DFT results

* HfSiO4 (hafnium orthosilicate) (space group C2, no. 5), fixed TiSiO4 cell: PBEsol+U electron effective mass 0.63 m_e